Simulation summary

When rhombohedral WTeSe6 (R-3, no. 148) is calculated with PET-OMAD-S (machine-learned potential), the C44 is 33.22 GPa, the isotropic Poisson ratio (VRH) is 0.333, the polycrystalline P-wave velocity is 3.208 km/s, the S-wave velocity of the polycrystalline material is 1.605 km/s and the Debye temperature ΘD from the average sound velocity is 186.5 K.
We ran DFT-PBEsol on cubic perovskite FeBaO3 and found that its density of states within about 0.2 eV of the Fermi energy is 0.216 states/eV per atom, its degree of spin polarisation around EF is -15.80 % and its largest local magnetic moment (spin contribution) is 2.729 Bohr magnetons.
We ran PBE+D3 on hexagonal Cs2Te (cesium telluride) (P63/mmc, no. 194) and found that its polycrystalline shear modulus in the Voigt-Reuss-Hill approximation is 5.89 GPa, its Young's modulus E in the Hill approximation is 15.33 GPa, its C11 is 24.35 GPa, its C12 is 16.53 GPa and its C13 is 5.07 GPa.
When tetragonal ZnSe (zinc selenide) (P4/nmm, no. 129) is calculated with DFT (LDA) (remark: doubtful: it includes the strain energy of another functional's geometry), the E_f is -0.47 eV per atom. In the lab, ZnSe (F-43m) shows a formation enthalpy of -163 kJ/mol (298 K).
When Pb2CGe (P63mc) is calculated with PET-OMat-S (machine-learned potential), the compression modulus is 46 GPa.
When HgS (P3121) (at 2 GPa) is calculated with optB88-vdW, the density of states within about 0.2 eV of the Fermi energy is 0.412 states/eV per atom.
We ran DFT-PBEsol on a two-dimensional (2D) nanosheet of In2TeSe (remark: doubtful) and found that its E_vac − E_CBM is 4.18 eV.
We ran DFT-PBE on trigonal GaInScN3 (P3m1, no. 156) (uniaxial strain ε = +1.5% along [1-100]) and found that its lowest q = 0 optical phonon frequency ν_opt (minus sign if imaginary) is 87.52 cm⁻¹.
We ran DFT (LDA) on B33 ZrCu and found that its density of states within about 0.2 eV of the Fermi energy is 0.932 states/eV per atom.
When Sn2GeSiO8 (Cmm2) (-1.5% biaxial strain in the (010) plane) is calculated with DFT-PBE, the largest Ge–ligand distance in the first coordination shell is 1.954 Å and the strain perpendicular to the (010) plane is 0.553 %.
When CdZn2Te3 (P3m1) (+2% uniaxial strain along [1-100], other dimensions held) is calculated with DFT-PBE, the average nearest-neighbor distance is 2.715 Å, the shortest Cd–neighbor distance in the first coordination shell is 2.824 Å and the largest Cd–ligand distance in the first coordination shell is 2.861 Å.
We ran SevenNet-l3i5 (machine-learned potential) on Co2Mg11 (I-43m) and found that its polycrystalline P-wave velocity is 5.162 km/s, its S-wave velocity of the polycrystalline material is 2.512 km/s and its Debye temperature ΘD from the average sound velocity is 312.1 K.
We ran DFT (LDA) on a sheet of TaNI and found that its density of states within about 0.2 eV of the Fermi energy is 0.482 states/eV per atom.
When Zr2Br5Cl3 (P1) (+2.4% biaxial strain in the (010) plane, other dimensions held) is calculated with GLLB-SC (remark: doubtful), the directional harmonic mean hole mass ⟨1/mh*⟩⁻¹ is 2.078 m₀.
When tetragonal NbV4C5 (I4/mmm, no. 139) is calculated with PET-OMat-S (machine-learned potential), the polycrystalline shear modulus in the Voigt-Reuss-Hill approximation is 186.4 GPa, the Young's modulus E in the Hill approximation is 455.9 GPa, the C11 is 522.5 GPa, the C12 is 183.4 GPa, the C13 is 123.3 GPa and the C33 is 563.6 GPa.
We ran DFT-PBEsol on β-silicon carbide (uniaxial strain ε = +2.4% along [001]) and found that its electron effective mass is 0.29 m₀. Measurements on unstrained SiC (zincblende, F-43m) find an electron mass of 0.31 m_e.
When 2H-CuInO2 (P63/mmc) (+1.2% biaxial strain in the (0001) plane) is calculated with r2SCAN+D3(BJ), the energy difference ΔE with respect to the unstrained lattice is 2.440 meV per atom and the average in-plane stress (tensile positive) is 2.369 GPa.
When monoclinic Al3Cu4 (C2/m, no. 12) (+2% (001) biaxial strain) is calculated with EAM (force field), the energy difference ΔE with respect to the unstrained lattice is 4.578 meV per atom and the average in-plane stress (tensile positive) is 2.743 GPa.
We ran PBE+D3(BJ) on trigonal TiSSe (P-3m1, no. 164) (uniaxial strain ε = -1% along [1-100]) and found that its cell volume per atom is 19.0 Å^3/atom.
When Fe2SeTe (P4/nmm) (+2% uniaxial strain along [110]) is calculated with PBE+D3(BJ), the cell parameter a is 3.582 Å, the cell parameter along the c axis is 11.85 Å, the density is 6.951 g/cm^3, the average nearest-neighbor distance is 2.432 Å, the shortest Fe–neighbor distance in the first coordination shell is 2.389 Å and the largest Fe–ligand distance in the first coordination shell is 2.561 Å.
When B2 NiAl (Pm-3m) is calculated with DFT (LDA) (remark: without LO-TO splitting), the highest-frequency Γ mode without LO–TO splitting is 317 cm⁻¹.
We ran PBE+SOC on Ru (Fm-3m) and found that its density of states within about 0.2 eV of the Fermi energy is 1.112 states/eV per atom and its average vF is 6.565 10⁵ m/s.
When monoclinic Al3GaIn2Sb6 (Cm, no. 8) is calculated with DFT (LDA), the cell volume per atom is 30.2 Å^3/atom.
When tetragonal NiRuNbSi2 (I-4m2, no. 119) is calculated with DFT-PBE, the ρλ figure of merit for c-axis transport is 8.029 10⁻¹⁶ Ω m².
When Y2ScInN4 (P2/m) (-1.5% biaxial strain in the (010) plane) is calculated with MACE-MPA-0+D3(BJ) (machine-learned potential), the cell volume per atom is 12.8 Å^3/atom.
We ran MACE-MPA-0 (machine-learned potential) on rhombohedral VNb2Ti2N5 (R3m, no. 160) (+1.5% (0001) biaxial strain) and found that its cell volume per atom is 10.0 Å^3/atom.
We ran DFT-PBEsol on orthorhombic NbFePb2O6 (Pmm2, no. 25) (collinear AFM, moments changing sign from one (001) plane to the next) and found that its net magnetic moment μ is 0.00 μB/atom.
We ran PBEsol0 on Cd2SeTe (P3m1) and found that its computed lowest direct band-gap energy E_dir is 1.733 eV.
We ran GW (G0W0@PBE) on orthorhombic BC2P (P2221, no. 17) (uniaxial strain ε = -3.6% along [100]) and found that its computed band gap Eg is 1.43 eV.
When PbSi4C5 (R3m) (-2.4% biaxial strain in the (0001) plane) is calculated with DFT (LDA) (remark: doubtful: the gap is so narrow that the bands may be crossed or inverted), the computed lowest direct band-gap energy E_dir is 0.884 eV.
When Ba2ZrSnO6 (Fm-3m) is calculated with WC, the E_f is -2.94 eV per atom.
We ran PET-OMAD-S (machine-learned potential) on hexagonal RuLuB (P-62m, no. 189) (-2% (0001) biaxial strain) and found that its cell volume per atom is 13.4 Å^3/atom.